When rhombohedral Bi1 Nb1 Se2 in R-3m, no. 166 is calculated with r²SCAN, the ε1 at 633 nm is -5.4 and the optical dielectric constant (imaginary part, 633 nm) is 11.

When tetragonal Ge1 Nb9 Pt4 in I4/mcm, no. 140 is calculated with r²SCAN, the ε1 at 633 nm is -3.3 and the optical dielectric constant (imaginary part, 633 nm) is 33.

When tetragonal La1 Pd6 Y1 in P4/mmm, no. 123 is calculated with r²SCAN, the ε1 at 633 nm is 17 and the optical dielectric constant (imaginary part, 633 nm) is 18.

We ran r²SCAN+rVV10 on orthorhombic Bi1 Ga1 Y2 in Cmcm, no. 63 and found that its ε1 at 633 nm is 7.1 and its optical dielectric constant (imaginary part, 633 nm) is 16.

When C15 LuFe2 in Fd-3m, no. 227 is calculated with r²SCAN, the ε1 at 633 nm is -2.0 and the optical dielectric constant (imaginary part, 633 nm) is 28.

We ran r²SCAN on ScMgAuZn in F-43m and found that its ε1 at 633 nm is -5.0 and its optical dielectric constant (imaginary part, 633 nm) is 8.1.

When Pd2PtZn8 in C2/m is calculated with r²SCAN, the ε1 at 633 nm is -9.5 and the optical dielectric constant (imaginary part, 633 nm) is 12.

When CaRh2Si in P63/mmc is calculated with r²SCAN, the ε1 at 633 nm is -4.8 and the optical dielectric constant (imaginary part, 633 nm) is 18.